According to DD-RSH-CAM, interstitial Si in wurtzite BeO in P63mc has a d$_{min}$(Si–Be), q = -4 of 1.98 angstrom.